Computed values

beta-H₂NiO₂
functional: r2SCAN+rVV10
GH: 45.99 GPa
Young's modulus (Voigt–Reuss–Hill average): 114.4 GPa
C11: 190.5 GPa
C12: 78.48 GPa
C13: 32.71 GPa
C33: 80.98 GPa

rhombohedral PbHgTe₂ (space group No. 166)
functional: PET-MAD-S 1.6 (machine-learned potential)
GH: 5.44 GPa
Young's modulus (Voigt–Reuss–Hill average): 15.68 GPa
C11: 56.52 GPa
C12: 40.35 GPa
C13: 34.82 GPa
C33: 60.38 GPa

orthorhombic TaW₂Ti (space group No. 47)
functional: PET-MAD-S 1.6 (machine-learned potential)
GH: 56.83 GPa
Young's modulus (Voigt–Reuss–Hill average): 154.7 GPa
Poisson's ratio from the Hill-averaged bulk and shear moduli: 0.361
longitudinal sound velocity vl (polycrystalline): 4.172 km s⁻¹
polycrystalline transverse sound velocity: 1.944 km s⁻¹
elastic Debye temperature θD: 256.2 K

trigonal CdHgSSe (space group No. 156)
functional: MACE-MPA-0 (machine-learned potential)
GH: 12.83 GPa
Young's modulus (Voigt–Reuss–Hill average): 35.02 GPa
C11: 60.07 GPa
C12: 37.18 GPa
C13: 29.88 GPa
C33: 73.55 GPa

trigonal PbGe₂SeTe₂ (space group No. 156)
functional: MACE-MPA-0 (machine-learned potential)
GH: 12.80 GPa
Young's modulus (Voigt–Reuss–Hill average): 33.48 GPa
C11: 61.93 GPa
C12: 19.98 GPa
C13: 19.88 GPa
C33: 31.74 GPa

TiN
functional: PET-MAD-S 1.6 (machine-learned potential)
GH: 153.3 GPa
Young's modulus (Voigt–Reuss–Hill average): 382.4 GPa
C11: 550.1 GPa
C12: 103.4 GPa
C44: 118.6 GPa
experimental value: shear modulus 192 GPa (cubic), Young's modulus 350 GPa, C11 625 GPa (cubic), C12 165 GPa (cubic), C44 170 GPa (cubic)

orthorhombic PtCoB₂ (space group No. 31)
functional: SevenNet-l3i5 (machine-learned potential)
GH: 68.50 GPa
Young's modulus (Voigt–Reuss–Hill average): 189.2 GPa

orthorhombic Sn₂GeSiO₈ (space group No. 35)
functional: MACE-MPA-0 (machine-learned potential)
GH: 115.8 GPa
Young's modulus (Voigt–Reuss–Hill average): 291.1 GPa
Poisson's ratio from the Hill-averaged bulk and shear moduli: 0.257
longitudinal sound velocity vl (polycrystalline): 7.634 km s⁻¹
polycrystalline transverse sound velocity: 4.367 km s⁻¹
elastic Debye temperature θD: 657.1 K

zincblende SiGe (space group No. 216)
functional: SevenNet-l3i5 (machine-learned potential)
GH: 39.86 GPa
Young's modulus (Voigt–Reuss–Hill average): 102.4 GPa
C11: 122.7 GPa
C12: 57.26 GPa
C44: 45.48 GPa

BaMgF2Br2 (space group Cm)
functional: PET-MAD-S 1.6 (machine-learned potential)
GH: 16.44 GPa
Young's modulus (Voigt–Reuss–Hill average): 43.05 GPa
Poisson's ratio from the Hill-averaged bulk and shear moduli: 0.309
longitudinal sound velocity vl (polycrystalline): 3.754 km s⁻¹
polycrystalline transverse sound velocity: 1.973 km s⁻¹
elastic Debye temperature θD: 229.2 K

orthorhombic BaPbHf₂O₆ (space group No. 25)
functional: MACE-MPA-0+D3(BJ) (machine-learned potential)
GH: 84.11 GPa
Young's modulus (Voigt–Reuss–Hill average): 214.9 GPa
Poisson's ratio from the Hill-averaged bulk and shear moduli: 0.277
longitudinal sound velocity vl (polycrystalline): 5.471 km s⁻¹
polycrystalline transverse sound velocity: 3.037 km s⁻¹
elastic Debye temperature θD: 412.8 K

rhombohedral InAlO₃ (space group No. 167)
functional: MACE-MPA-0 (machine-learned potential)
GH: 49.85 GPa
Young's modulus (Voigt–Reuss–Hill average): 136.6 GPa
C11: 288.2 GPa
C12: 233.2 GPa
C13: 80.20 GPa
C33: 262.4 GPa

PbSi4C5 (space group R3m)
functional: SevenNet-l3i5 (machine-learned potential)
GH: 100.7 GPa
Young's modulus (Voigt–Reuss–Hill average): 258.3 GPa
C11: 352.7 GPa
C12: 139.0 GPa
C13: 106.8 GPa
C33: 372.8 GPa

body-centered cubic Ta
functional: MACE-MPA-0 (machine-learned potential)
GH: 34.28 GPa
Young's modulus (Voigt–Reuss–Hill average): 97.35 GPa
C11: 240.6 GPa
C12: 183.9 GPa
C44: 38.96 GPa
experimental value: shear modulus 69 GPa (bcc (A2)), Young's modulus 186 GPa (body-centered cubic, 298 K), C11 266 GPa (bcc, 298 K), C12 161 GPa (single crystal, 300 K), C44 82.5 GPa (bcc, 298 K)

tetragonal Ba₄Al₂TaNbO₁₂ (space group No. 139)
functional: DFT-PBE
GH: 102.3 GPa
Young's modulus (Voigt–Reuss–Hill average): 251.2 GPa
C11: 320.1 GPa
C12: 77.57 GPa
C13: 99.09 GPa
C33: 210.6 GPa

ZrTiSi2 (space group Pmn21)
functional: PET-MAD-S 1.6 (machine-learned potential)
GH: 91.09 GPa
Young's modulus (Voigt–Reuss–Hill average): 222.3 GPa
Poisson's ratio from the Hill-averaged bulk and shear moduli: 0.220
longitudinal sound velocity vl (polycrystalline): 7.138 km s⁻¹
polycrystalline transverse sound velocity: 4.276 km s⁻¹
elastic Debye temperature θD: 555.9 K

trigonal CsRbCl₂ (space group No. 164)
functional: MACE-MPA-0 (machine-learned potential)
GH: 3.01 GPa
Young's modulus (Voigt–Reuss–Hill average): 8.34 GPa
C11: 13.91 GPa
C12: 11.58 GPa
C13: 7.39 GPa
C33: 30.39 GPa

hexagonal Lu₂InGaO₆ (space group No. 187)
functional: DFT-PBEsol
GH: 66.38 GPa
Young's modulus (Voigt–Reuss–Hill average): 176.2 GPa
C11: 254.8 GPa
C12: 135.5 GPa
C13: 130.3 GPa
C33: 233.4 GPa

tetragonal CaTiB₄C₄ (space group No. 83)
functional: PET-OMat-S (machine-learned potential)
GH: 100.4 GPa
Young's modulus (Voigt–Reuss–Hill average): 249.8 GPa
C11: 502.8 GPa
C12: 242.3 GPa
C13: 20.55 GPa
C33: 179.9 GPa

orthorhombic OsSeTe (space group No. 31)
functional: PET-MAD-S 1.6 (machine-learned potential)
GH: 90.09 GPa
Young's modulus (Voigt–Reuss–Hill average): 218.4 GPa
Poisson's ratio from the Hill-averaged bulk and shear moduli: 0.212
longitudinal sound velocity vl (polycrystalline): 4.859 km s⁻¹
polycrystalline transverse sound velocity: 2.936 km s⁻¹
elastic Debye temperature θD: 350.2 K

rhombohedral YScGa₂N₄ (space group No. 166)
functional: PET-MAD-S 1.6 (machine-learned potential)
GH: 106.0 GPa
Young's modulus (Voigt–Reuss–Hill average): 270.9 GPa
C11: 375.1 GPa
C12: 143.8 GPa
C13: 90.50 GPa
C33: 426.3 GPa

trigonal MnFe₂ (space group No. 164)
functional: MEAM (force field)
GH: 77.24 GPa
Young's modulus (Voigt–Reuss–Hill average): 197.2 GPa
C11: 259.5 GPa
C12: 79.30 GPa
C13: 83.77 GPa
C33: 318.8 GPa

chalcopyrite ZnGeAs₂
functional: DFT-PBEsol
GH: 39.95 GPa
Young's modulus (Voigt–Reuss–Hill average): 100.3 GPa
C11: 104.7 GPa
C12: 50.21 GPa
C13: 50.40 GPa

monoclinic SnSi₃CGe₃ (space group No. 8)
functional: MACE-MPA-0 (machine-learned potential)
GH: 24.52 GPa
Young's modulus (Voigt–Reuss–Hill average): 64.99 GPa
Poisson's ratio from the Hill-averaged bulk and shear moduli: 0.326
Vickers hardness HV from an empirical formula: 3.702 GPa
longitudinal sound velocity vl (polycrystalline): 4.558 km s⁻¹
polycrystalline transverse sound velocity: 2.318 km s⁻¹

monoclinic Sc₂GeSiO₇ (space group No. 12), C2/m order with 100% unlike pairs
functional: rigid-ion Morse (force field)
GH: 69.49 GPa
Young's modulus (Voigt–Reuss–Hill average): 182.8 GPa
frequency of the highest optical mode at Γ in the computed cell: 1048 cm-1
E − E(Cm ordering): 0.329 meV atom⁻¹

trigonal ScAlP₂ (space group No. 156)
functional: PET-OMat-S (machine-learned potential)
GH: 15.00 GPa
Young's modulus (Voigt–Reuss–Hill average): 41.89 GPa
C11: 91.54 GPa
C12: 48.14 GPa
C13: 55.88 GPa
C33: 104.6 GPa

Ga4PAs2Sb (space group Amm2)
functional: GFN1-xTB (tight binding)
GH: 28.82 GPa
Young's modulus (Voigt–Reuss–Hill average): 74.35 GPa
Poisson's ratio from the Hill-averaged bulk and shear moduli: 0.290
Vickers hardness HV from an empirical formula: 4.353 GPa
longitudinal sound velocity vl (polycrystalline): 4.474 km s⁻¹
polycrystalline transverse sound velocity: 2.434 km s⁻¹

Co2PtNi (space group C2/m)
functional: EAM (force field)
GH: 57.19 GPa
Young's modulus (Voigt–Reuss–Hill average): 156.2 GPa
Poisson's ratio from the Hill-averaged bulk and shear moduli: 0.365
longitudinal sound velocity vl (polycrystalline): 4.529 km s⁻¹
polycrystalline transverse sound velocity: 2.085 km s⁻¹
elastic Debye temperature θD: 307.9 K

antifluorite K₂Se
functional: PET-MAD-S 1.6 (machine-learned potential)
GH: 8.30 GPa
Young's modulus (Voigt–Reuss–Hill average): 21.48 GPa
C11: 30.51 GPa
C12: 10.84 GPa
C44: 7.41 GPa

hexagonal WMoTe₄ (space group No. 187)
functional: rev-vdW-DF2
GH: 32.10 GPa
Young's modulus (Voigt–Reuss–Hill average): 76.06 GPa
C11: 129.8 GPa
C12: 28.40 GPa
C13: 11.83 GPa

orthorhombic TlGaPAs (space group No. 25), on the lattice of TlInPAs
functional: PET-OMat-S (machine-learned potential)
GH: 25.17 GPa
Young's modulus (Voigt–Reuss–Hill average): 58.64 GPa
Poisson's ratio from the Hill-averaged bulk and shear moduli: 0.165
longitudinal sound velocity vl (polycrystalline): 3.406 km s⁻¹
polycrystalline transverse sound velocity: 2.158 km s⁻¹
elastic Debye temperature θD: 229.5 K

orthorhombic Cs₂TaNbO₆ (space group No. 25)
functional: SevenNet-l3i5 (machine-learned potential)
GH: 30.72 GPa
Young's modulus (Voigt–Reuss–Hill average): 79.75 GPa
Poisson's ratio from the Hill-averaged bulk and shear moduli: 0.298
longitudinal sound velocity vl (polycrystalline): 4.367 km s⁻¹
polycrystalline transverse sound velocity: 2.342 km s⁻¹
elastic Debye temperature θD: 292.6 K